DFT results

Si₁₁C (Pmm2) / hybrid DFT (HSE06) / computed energy separation between the highest filled and lowest empty states 0.128 eV
BaZnPb (P6₃/mmc), Mg incorporated on the Zn sublattice (MgZn), 1 out of 8 / hybrid DFT (HSE06) / computed energy separation between the highest filled and lowest empty states 0.000 eV
GaAl₅As₆ (P2), neutral As self-interstitial (Asᵢ), supercell size: 24 atoms / hybrid DFT (HSE06) / computed energy separation between the highest filled and lowest empty states 0.000 eV
Mg₂Hf₂Pt₃ (R3m), neutral antisite Hf on the Mg sublattice (HfMg) (13-fold site), supercell size: 28 atoms / DFT (r2SCAN) / computed energy separation between the highest filled and lowest empty states 0.000 eV
ordered Ge₀.₂₅Si₀.₇₅ (Cmcm), Al incorporated on the Ge sublattice (AlGe), +2.4% biaxial strain in the (010) plane, 1/8 doping / vdW-DF-cx / computed energy separation between the highest filled and lowest empty states 0.000 eV
InGa₂P₃ (Pmn2₁), neutral antisite Ga on the P sublattice (GaP) (next to 1 Ga and 3 In), supercell size: 24 atoms / RS-DDH (remark: doubtful: the moment doesn't fit the electron count, so bands are partly filled on this k-mesh) / computed energy separation between the highest filled and lowest empty states 0.000 eV / net spin magnetic moment per cell 1 μB / largest atomic spin magnetic moment 0.109 μB
In₂AlN₃ (P3m1), O incorporated on the N sublattice (ON) (site 2 of 6), 1 out of 18 / DFT (LDA) / computed energy separation between the highest filled and lowest empty states 0.000 eV
PbSn₄S₅ (I4), neutral antisite Sn on the S sublattice (SnS) (next to 1 Pb and 5 Sn), supercell size: 30 atoms / hybrid DFT (HSE06) (remark: doubtful: the cells may differ in a second way, such as a distortion that only some of them made, so their differences needn't come from the stated change) / computed energy separation between the highest filled and lowest empty states 0.050 eV
In4Al4As3Sb5 (Fmm2), neutral As-on-Al antisite (next to 2 As and 2 Sb), 32-atom cell / hybrid DFT (HSE06) / computed energy separation between the highest filled and lowest empty states 0.071 eV
CuFeI₄ (C2), neutral vacancy on the I sublattice (VI) (site 2 of 2), supercell size: 36 atoms / hybrid DFT (HSE06) / computed energy separation between the highest filled and lowest empty states 1.388 eV / net spin magnetic moment per cell 1 μB / largest atomic spin magnetic moment 3.804 μB
CdIn₄As₄Se (R3m), Ge incorporated on the As sublattice (GeAs) (site 1 of 4), 1 out of 16 / hybrid DFT (HSE06) / computed energy separation between the highest filled and lowest empty states 0.000 eV
Hf₃Se₂, neutral vacancy on the Hf sublattice (VHf) (10-fold site) in a sheet, supercell size: 20 atoms / r2SCAN+rVV10 / computed energy separation between the highest filled and lowest empty states 0.000 eV
Sn2GeSi11 (Cm), neutral Si vacancy (site 3 of 11), 42-atom cell / optPBE-vdW / computed energy separation between the highest filled and lowest empty states 0.000 eV
In₃Ga₄Sb₇ (P1), neutral vacancy on the Sb sublattice (VSb) (site 3 of 7), supercell size: 28 atoms / hybrid DFT (HSE06) / computed energy separation between the highest filled and lowest empty states 0.000 eV
W₃MoS₅Te₃ (P3m1), neutral vacancy on the Te sublattice (VTe) (site 1 of 3), supercell size: 36 atoms / r2SCAN+rVV10 / computed energy separation between the highest filled and lowest empty states 0.000 eV
K₃Au₃As₂ (R-3m), Pb incorporated on the Au sublattice (PbAu), 1 out of 12 / DFT (r2SCAN) / computed energy separation between the highest filled and lowest empty states 0.000 eV
TeAs2 (P-3m1), neutral As vacancy (site 1 of 3), 63-atom cell / DFT (LDA) / computed energy separation between the highest filled and lowest empty states 0.000 eV
In6AlP5Sb2 (R3m), neutral In vacancy (site 1 of 6), 42-atom cell / DFT (r2SCAN) / computed energy separation between the highest filled and lowest empty states 0.000 eV
stannite-type Cu₂HgSnSe₄, Ga incorporated on the Sn sublattice (GaSn), 1 out of 4 / DFT (LDA) / computed energy separation between the highest filled and lowest empty states 0.000 eV
K3WO3F3 (R3), N substituting for O, 1 in 9 / RS-DDH / computed energy separation between the highest filled and lowest empty states 4.452 eV / net spin magnetic moment per cell 1 μB / largest atomic spin magnetic moment 0.639 μB
beta-Al2TiO5 (Cmcm), Te substituting for Al, 1 in 12 / DD-r2SCANH / computed energy separation between the highest filled and lowest empty states 2.760 eV / net spin magnetic moment per cell 1 μB / largest atomic spin magnetic moment 0.728 μB
ZrTiFe₂Ir₂Al₂ (P-4m2), Zn incorporated on the Fe sublattice (ZnFe), 1 out of 8 / DFT-PBEsol / computed energy separation between the highest filled and lowest empty states 0.191 eV
InAl₃P₃As (Pmm2), neutral antisite P on the In sublattice (PIn), supercell size: 32 atoms / GW (G₀W₀@r2SCAN) (remark: doubtful: the k-points may have missed a band edge, or a crossing of bands) / computed energy separation between the highest filled and lowest empty states 0.559 eV
CsZnAs (P6₃/mmc), neutral F in an interstitial position (Fᵢ), supercell size: 24 atoms / BEEF-vdW / computed energy separation between the highest filled and lowest empty states 0.000 eV